Calculated properties

Within scalar-relativistic LDA, a single gas-phase pair of neutral Ba and Au atoms (lowest electronic state obtained, classical binary collision, repulsive part of the potential only, energy in the centre-of-mass frame) (remark: not checked against measurements) is found to have a momentum-transfer cross section at 100 eV of 5.76 Å², a momentum-transfer cross section at 300 eV of 3.86 Å², a momentum-transfer cross section at 1000 eV of 2.29 Å² and a momentum-transfer cross section at 3000 eV of 1.29 Å².